Calculated properties

At the r²SCAN level, Sc2GeSe in Cmcm, orthorhombic shows a volumetric mass density of 5.064 g/cm³, an avg. NN distance r_NN of 2.713 Å, a lattice parameter a of 3.893 Å, a b lattice parameter of 21.21 Å, a c of 3.837 Å and a ⟨d⟩ from the Ge site to its 9 NNs of 2.804 Å.

At the PBEsol level, NiPt3 in P4/nmm, tetragonal shows a volumetric mass density of 19.23 g/cm³, an avg. NN distance r_NN of 2.616 Å, a lattice parameter a of 2.738 Å, a c of 14.84 Å and a ⟨d⟩ from the Ni site to its 12 NNs of 2.576 Å.

According to HSE06, ZnInGaO4 in Imma has a volumetric mass density of 6.425 g/cm³, an avg. NN distance r_NN of 2.025 Å, a lattice parameter a of 6.048 Å, a b lattice parameter of 6.199 Å, a c of 8.655 Å and a ⟨d⟩ from the Zn site to its 4 NNs of 2.021 Å. In experiments on ZnInGaO4 (R-3m), the density is 6.1 g/cm³ (single crystal, epitaxial film, X-ray reflectivity).

At the r²SCAN level, Ti2Al3 in I4/mmm, tetragonal shows a volumetric mass density of 3.660 g/cm³, an avg. NN distance r_NN of 2.784 Å, a lattice parameter a of 2.872 Å, a c of 19.43 Å and a ⟨d⟩ from the Ti site to its 12 NNs of 2.830 Å.